Calculated properties

[WC] V2ClF2Br3, two-dimensional (2D) nanosheet (remark: doubtful: the cell and its end members may not have kept one structure): ΔE_mix vs. isostructural 2D V2Cl3Br3 and 2D V2F3Br3 = -11.20 meV/atom
[rVV10] V2Cl2FBr3, two-dimensional (2D) nanosheet (remark: doubtful: it includes the strain energy of another functional's geometry): ΔE_mix vs. isostructural 2D V2Cl3Br3 and 2D V2F3Br3 = -13.38 meV/atom